Calculated properties

Li<sub>5</sub>Fe<sub>7</sub>O<sub>12</sub> [C2, #5], u: 6.0 | the RPA on the spins' coupling (on r²SCAN+U's orbitals) | RPA ferromagnetic stabilization energy: -58 meV per magnetic atom
ordered Ba<sub>0.75</sub>Sr<sub>0.25</sub>I<sub>2</sub> [I4/mmm, #139] | diffusion Monte Carlo on cohesion (with LDA's fixed nodes, against r²SCAN) | DMC correction to the cohesive energy: 0.06 eV atom⁻¹
Sc<sub>4</sub>ZnS<sub>2</sub> [Cmcm, #63] | r2SCAN meta-GGA | V/N: 19.6 Å³/atom
BaSm2CoO5 [Immm] | r²SCAN+U | bulk modulus K: 136 GPa
BaPt<sub>2</sub>S<sub>3</sub> (103) [P4<sub>1</sub>2<sub>1</sub>2, #92] | r2SCAN meta-GGA | electron work function: 4.61 eV
Co<sub>2</sub>Al<sub>9</sub> [P2<sub>1</sub>/c, #14] | r2SCAN meta-GGA | enthalpy of formation: -0.28 eV atom⁻¹; vs observed: formation enthalpy = -330 kJ/mol
scheelite-type europium(II) molybdate | r²SCAN+U+rVV10 | net magnetic moment μ: 1.17 Bohr magnetons per atom
BaSrCaMoO<sub>6</sub> (110) [F-43m, #216] | r2SCAN meta-GGA | surface energy γ: 1.02 J/m2
Mg<sub>2</sub>InSbO<sub>6</sub> [R3, #146] | r2SCAN meta-GGA | V/N: 11.2 Å³/atom
Ba4Si3Br2 [P21/m] | HSE06 hybrid DFT | calculated VBM–CBM gap: 0.00 eV
Y2O2Te [I4/mmm] | r2SCAN meta-GGA | V/N: 19.2 Å³/atom
Ag<sub>5</sub>Cr<sub>2</sub>F<sub>12</sub> [C2/m, #12] | r²SCAN+U | net magnetic moment μ: 0.00 Bohr magnetons per atom